[rev-vdW-DF2//r2SCAN+rVV10] amorphous SiO2 with 4.1 OH per nm², inhibitor layer of CF3COOH (bound by CF3COOH + OH* → C2O2F3* + H2O), 1.45 nm² cell (remark: r2SCAN+rVV10 missed its lab check on layers' densities and losses; one patch of a glass that a learned potential made; the slab has a lower form): saturation coverage, until sites run out or further molecules gain over 0.5 eV less than the first = 3.4 molecules per nm²